{"compound": "CdCN2", "space_group": "R-3m", "method": "DSH", "computed bandgap [eV]": 4.35}
{"compound": "MAX-phase CGaV2", "system": "uniaxial strain ∥ [11-20]: +3.6%", "method": "r2SCAN+SOC", "computed bandgap [eV]": 0.00}
{"compound": "Mg3Zn3S4Se2", "space_group": "P3m1", "system": "on the lattice of Cd3Zn3S4Se2", "method": "hybrid DFT (HSE06)", "computed bandgap [eV]": 2.63}
{"compound": "Zn5In2S8", "space_group": "I-4m2", "measured": "Zn5In2S8 (hexagonal): band gap = 2.84 eV", "method": "r2SCAN0", "computed bandgap [eV]": 3.59}
{"compound": "CSi3", "space_group": "#31", "system": "biaxially strained by -1.5% in the (100) plane", "method": "hybrid DFT (HSE06)", "computed bandgap [eV]": 0.00}
{"compound": "CdMg3Se4", "space_group": "Pmm2", "method": "hybrid DFT (HSE06)", "computed bandgap [eV]": 2.90}
{"compound": "Ag2GeS2Te", "space_group": "Cmc21", "system": "+4.5% shear strain between [010] and [001]", "method": "hybrid DFT (HSE06)", "computed bandgap [eV]": 1.39}
{"compound": "Au6As2O6SeS", "space_group": "R3", "method": "hybrid DFT (HSE06)", "computed bandgap [eV]": 1.98}
{"compound": "MgAg2SiS4", "space_group": "I-4", "method": "hybrid DFT (HSE06)", "computed bandgap [eV]": 2.92}
{"compound": "SnSi3", "space_group": "P2/m", "method": "r2SCAN50+SOC", "remark": "doubtful", "computed bandgap [eV]": 2.06}
{"compound": "Cd2GaLiTe4", "space_group": "#121", "method": "DFT (PBEsol)", "computed bandgap [eV]": 1.27}
{"compound": "Ge2Ru", "space_group": "#12", "system": "uniaxial strain ∥ [100]: +1%", "method": "hybrid DFT (HSE06)", "remark": "doubtful", "computed bandgap [eV]": 0.31}
{"compound": "RhAuSn2", "space_group": "P-3m1", "method": "HSE12", "computed bandgap [eV]": 0.00}
{"compound": "LaTaO4", "space_group": "I41/amd", "method": "r2SCAN+D3(BJ)", "computed bandgap [eV]": 5.04}
{"compound": "Mo3WO12", "space_group": "P1", "method": "RS-DDH+SOC", "computed bandgap [eV]": 3.26}
{"compound": "Au3H3La3P2Sb", "space_group": "#146", "system": "keeping the La3Au3SbAs2H3 lattice", "method": "PBEsol+D3(BJ)", "computed bandgap [eV]": 0.41}